First-principles data

cubic NaLuRuH₆ (F4̄3m) | HSE06 | computed smallest direct band-gap energy Eg,dir: 4.09 eV | computed fundamental gap including spin–orbit effects: 4.00 eV
monoclinic Pu₂VCl₈ (C2/m) | r²SCAN+U+rVV10 | computed smallest direct band-gap energy Eg,dir: 0.59 eV | computed fundamental gap including spin–orbit effects: 0.62 eV